First-principles data

PBE+D3 run on trigonal ordered In0.25Ga0.75S (space group #156) finished: theoretical min. direct gap = 1.254 eV
GW (G0W0 from PBE) run on corundum-type gallium oxide, +1.5% uniaxial strain parallel to [1-100] finished: theoretical min. direct gap = 4.629 eV; vs measured: unstrained Ga2O3 (α (corundum), R-3c): smallest direct gap = 5.3 eV